First-principles data

With LC-ωPBE-D3(BJ)/SMD//B3LYP-D4, we obtain for the cleavage of the Si–O bond by H3PO4 in water for the SiF3-OSi(OH)3 cluster model of SiO2 (no additional explicit waters, 1 M etchant, associative pathway) (remark: this method missed its lab check) a Gibbs energy barrier at 25 °C (largest rise from the reactants or any minimum reached first) of 57.4 kJ/mol and a log10 of the Eyring rate per bond in s⁻¹ (25 °C, 1 mol/L of etchant) of 2.7.

Calculations on the OH⁻-induced splitting of the Si–Si linkage in SiHF2-SiH3 (a molecular model of silicon) in water with N(CH3)4⁺ present (associative reaction path, 1 M etchant as a preformed complex, 3 added explicit waters) with LC-ωPBE-D3(BJ)/SMD//B3LYP-D4 (remark: this method missed its lab check) yield a Gibbs energy barrier at 25 °C (largest rise from the reactants or any minimum reached first) of 69.6 kJ/mol and a log10 of the Eyring rate per bond in s⁻¹ (25 °C, 1 mol/L of preassociated etchant) of 0.6.

With ωB97M-V/C-PCM//B3LYP-D4, we obtain for the Si–N bond-breaking reaction of Si(NH2)2(OH)-N(SiH3)2 (a cluster representing silicon nitride) with F⁻ and NH4⁺ in water (associative reaction path, 1 M etchant as a preformed complex, 3 added explicit waters) (remark: this method missed its lab check; probably overstates the barrier, as another protonated group would leave first; ωB97M-V's Si-N barriers are far below those from measured etch rates) a Gibbs energy barrier at 25 °C (largest rise from the reactants or any minimum reached first) of 76.4 kJ/mol and a log10 of the Eyring rate per bond in s⁻¹ (25 °C, 1 mol/L of preassociated etchant) of -0.6.

Calculations on the cleavage of the Al–N bond by HBr in water for the Al(OH)2(H2O)-NHAl(OH)2(H2O) cluster model of AlN (3 more waters included explicitly, 1 mol dm⁻³ etchant with its components already associated, metal first takes up the new ligand) with r2SCAN-D4/SMD//B3LYP-D4 (remark: this method missed its lab check; the metal has fewer neighbors than in many solids, so may react far more easily than its film; the metal may hold too few waters; ωB97M-V's barriers on metals are below measured ones; forms with a further bridge, which can be much lower, were left out) yield a Gibbs energy barrier at 25 °C (largest rise from the reactants or any minimum reached first) of 75.7 kJ/mol and a log10 of the Eyring rate per bond in s⁻¹ (25 °C, 1 mol/L of preassociated etchant) of -0.5.

With ωB97M-V/SMD//B3LYP-D4, we obtain for the oxidation of the Si–Si bond in the silicon cluster model SiH(OH)2-SiH3 by ClO⁻ in aqueous solution (microsolvated by 3 additional H2O, c(etchant) = 1 mol/L, oxidation in multiple steps) (remark: this method missed its lab check; only the oxidant's O transfer was searched, and its Cl transfer may be much faster) a Gibbs energy barrier at 25 °C (largest rise from the reactants or any minimum reached first) of 35.7 kJ/mol, a log10 of the Eyring rate per bond in s⁻¹ (25 °C, 1 mol/L of etchant) of 6.5 and a log10 of the second-order Eyring rate constant per bond in L mol⁻¹ s⁻¹ (25 °C, dilute limit) of 6.5.

Calculations on HF-promoted Si–N hydrolysis of the silicon nitride model cluster Si(NH2)2(OH)-NHSiH3 in water (with 3 extra explicit water molecules and 1 M etchant, via an associative route) with r2SCAN-D4/SMD//B3LYP-D4 (remark: this method missed its lab check; probably overstates the barrier, as another protonated group would leave first; ωB97M-V's Si-N barriers are far below those from measured etch rates) yield a Gibbs energy barrier at 25 °C (largest rise from the reactants or any minimum reached first, even off the path) of 61.9 kJ/mol and a log10 of the Eyring rate per bond in s⁻¹ (25 °C, 1 mol/L of etchant) of 1.9.

Calculations on the aqueous oxidation of the Si-Si bond of SiH(NH2)2-SiH3 (a cluster model of silicon-rich nitride) by H2O2 (3 further explicit waters, etchant at 1 mol/L, an alternative to the lowest path found, multistep oxidation) with r2SCAN-D4/SMD//B3LYP-D4 (remark: this method missed its lab check) yield a Gibbs energy barrier at 25 °C (largest rise from the reactants or any minimum reached first) of 49.7 kJ/mol.

With PBE0-D3(BJ)/SMD//B3LYP-D4, we obtain for the cleavage of the Ge–O bond by HCl in water for the Ge(SiH3)3-OH cluster model of SiGe (3 additional explicit water molecules, 1 M preassociated etchant, direct pathway without an adduct, not the lowest pathway found) (remark: this method missed its lab check) a Gibbs energy barrier at 25 °C (largest rise from the reactants or any minimum reached first) of 23.8 kJ/mol.

With r2SCAN-D4/SMD//B3LYP-D4, we obtain for the aqueous oxidation of the Si-Ge bond of SiH2F-GeH3 (a cluster model of SiGe) by HO2⁻ (3 further explicit waters, etchant at 1 mol/L, multistep oxidation) (remark: this method missed its lab check; ωB97M-V's barriers for Ge and SiGe are far above those from measured etch rates) a Gibbs energy barrier at 25 °C (largest rise from the reactants or any minimum reached first) of 15.4 kJ/mol and a log10 of the Eyring rate per bond in s⁻¹ (25 °C, 1 mol/L of etchant) of 10.1.

Calculations on the attack of OH⁻, accompanied by N(CH3)4⁺, that cleaves the Ge–Si bond of GeH(SiH3)(OH)-SiH3 (a molecular model of SiGe) in water (extra explicit H2O: 3, etchant: 1 mol/L, preassociated, pathway: direct, no adduct) with ωB97M-V/C-PCM//B3LYP-D4 (remark: this method missed its lab check; ωB97M-V's barriers for Ge and SiGe are far above those from measured etch rates) yield a Gibbs energy barrier at 25 °C (largest rise from the reactants or any minimum reached first) of 78.6 kJ/mol and a log10 of the Eyring rate per bond in s⁻¹ (25 °C, 1 mol/L of preassociated etchant) of -1.0.

With PBE0-D3(BJ)/SMD//B3LYP-D4, we obtain for H3O⁺-mediated Zn–S bond hydrolysis in Zn(OH)(H2O)2–SH (ZnS cluster model) in aqueous solution (1 M etchant, +3 explicit H2O, hydrolytic cleavage) (remark: this method missed its lab check; the metal has fewer neighbors than in many solids, so may react far more easily than its film; the metal may hold too few waters; ωB97M-V's barriers on metals are below measured ones) a Gibbs energy barrier at 25 °C (largest rise from the reactants or any minimum reached first) of 65.5 kJ/mol and a log10 of the Eyring rate per bond in s⁻¹ (25 °C, 1 mol/L of etchant) of 1.3.

Calculations on the aqueous-phase scission of the Si-C linkage by HF2⁻ in the Si(OH)3-CH3 cluster representing an organosilicate low-κ dielectric (no additional explicit waters, 1 M etchant, associative pathway) with PBE0-D3(BJ)/SMD//B3LYP-D4 (remark: this method missed its lab check; B3LYP-D4 and ωB97M-V disagree, so the saddle may be misplaced; with so few waters the barrier may be far off) yield a Gibbs energy barrier at 25 °C (largest rise from the reactants or any minimum reached first) of 146.7 kJ/mol and a log10 of the Eyring rate per bond in s⁻¹ (25 °C, 1 mol/L of etchant) of -12.9.